Computed values

Calculations on Nb3ZrO8 (I-42m, tetragonal) (-0.75% biaxial strain parallel to (110)) with PBEsol yield a strain perpendicular to the (110) plane of 1.077 %.

With PBEsol, we obtain for MnFePtNi (P4mm, tetragonal) (-0.8% biaxial strain parallel to (110)) a strain perpendicular to the (110) plane of 0.876 %.

Calculations on Cu2CoSnSe4 (I-42m) (+2.4% biaxial strain in the (110) plane) with PBEsol yield a strain perpendicular to the (110) plane of -2.405 %.

With PBEsol, we obtain for SrLaGaO4 (I4mm) (-0.75% biaxial strain in the (110) plane) a strain perpendicular to the (110) plane of 0.634 %.

Calculations on ordered W0.5Mo0.5O3 (P4cc, tetragonal) (+1% biaxial strain parallel to (110)) with PBEsol yield a strain perpendicular to the (110) plane of 0.516 %.

With PBEsol, we obtain for LiMg14SbO16 (P4/mmm, tetragonal) (+1.5% biaxial strain parallel to (110)) a strain perpendicular to the (110) plane of -0.718 %.

Calculations on InNaO (P4/mmm, tetragonal) (+2.25% biaxial strain parallel to (110)) with PBEsol yield a strain perpendicular to the (110) plane of -1.248 %.

Calculations on ScCo4Al8 (I4/mmm, tetragonal) (-1.6% biaxial strain parallel to (110)) with PBEsol yield a strain perpendicular to the (110) plane of 0.954 %.